DFT results

When ZrNbMn (I4mm) is calculated with r2SCAN meta-GGA, the reflectance (450 nm) is 54 %, the reflectance (550 nm) is 57 %, the reflectance (633 nm) is 62 % and the reflectance (650 nm) is 63 %.
We ran r2SCAN+U on CaCoTeO6 (C2) and found that its theoretical band gap is 1.67 eV.
When Sr3Al3TaSi2O14 (P321) is calculated with r2SCAN meta-GGA, the bulk modulus is 109 GPa.
When BaMgPt2Si2 (P-3m1) is calculated with r2SCAN meta-GGA, the volume is 20.5 Å³/atom.
We ran r2SCAN+U on SrNi2(AsO4)2·2H2O (C2/m) and found that its energy of formation is -1.61 eV/atom.
We ran HSE06 hybrid DFT on W2N3 (Cm) and found that its theoretical band gap with spin-orbit coupling is 0.00 eV.
We ran r2SCAN meta-GGA on Ni8GaGe2 (Immm) and found that its energy of formation is -0.22 eV/atom.
We ran r2SCAN+rVV10 on La2SnBi4 (I4/mmm) and found that its field gradient Vzz (La) is 4.44 ×10²¹ V/m², its field gradient's asymmetry (La) is 0.45, its quadrupole coupling size (La) is 22.1 MHz, its highest NQR line (La) is 4.64 MHz, its field gradient Vzz (Sn) is 14.3 ×10²¹ V/m² and its field gradient's asymmetry (Sn) is 0.00.